formula; functional; remark; result
Sb/BeTe (001) interface; r²SCAN; -; interfacial energy γ 0.706 J m-2
I4/m Nb₅Se₄ (100) deposited on Fm3̄m Al (110); r2SCAN+rVV10; -; "work per unit area to separate the interface into two free surfaces 1.07 J m-2; shortest interatomic distance across the interface 2.62 Å; work function difference (Nb₅Se₄ minus Al) -0.123 eV"
WSe2 on BiTeCl; HSE06 with r2SCAN's spin-orbit shift; unreliable, as it has next to no gap; "calculated Eg(BiTeCl) 1.54 eV; calculated Eg(WSe₂) 1.72 eV"
Pnma CuSbS₂ (001) deposited on P4̄m2 CdZnTe₂ (001) [zincblende (100)]; r2SCAN+rVV10; -; "work per unit area to separate the interface into two free surfaces 0.441 J m-2; shortest interatomic distance across the interface 2.35 Å; interface dipole potential -0.599 eV"
Pnma NiGe (101) deposited on Fm3̄m K₂O (111); r2SCAN+rVV10; this method failed a lab check: work of separation; work per unit area to separate the interface into two free surfaces 0.583 J m-2
Os in Ni at 600 K; r²SCAN; -; "grain boundary segregation free energy -0.147 eV; solute segregation energy at the strongest trapping site -0.289 eV; solute misfit volume 4.32 Å3"
I4₁/amd Mo₂N (001)/F4̄3m LuNiSb (110); r2SCAN+rVV10 with HSE06 band edges; this method failed a lab check: a barrier's change between two metals on one substrate; "n-type SBH 0.377 eV; p-type SBH -0.0333 eV"
Fm3̄m Pd (100) deposited on Pa3̄ MgSe₂ (100); r2SCAN+rVV10; -; "shortest interatomic distance across the interface 2.39 Å; interface dipole potential 0.0600 eV"
I4̄2d CdGeAs₂ (101) covered by R3̄m NaRhO₂ (101̄4), lattice match 2; r2SCAN+rVV10 with HSE06 band edges; -; "band offset VBM(NaRhO₂) − VBM(CdGeAs₂) -0.514 eV; band offset CBM(NaRhO₂) − CBM(CdGeAs₂) 2.28 eV"
Pnma Cr₃C (011) deposited on Pnma LaBO₃ (100); r2SCAN+rVV10; this method failed a lab check: work of separation; work per unit area to separate the interface into two free surfaces 2.17 J m-2
P6₃/m Si₃N₄ (101̄0) deposited on R3̄m RbLaO₂ (101̄4), lattice match 2; r2SCAN+rVV10; -; "work per unit area to separate the interface into two free surfaces 2.71 J m-2; shortest interatomic distance across the interface 1.64 Å; interface dipole potential 3.31 eV"
stack of two MnSe₂ monolayers; r2SCAN+rVV10; this method failed a lab check: work of separation; energy per unit area required to separate the layers 0.304 J m-2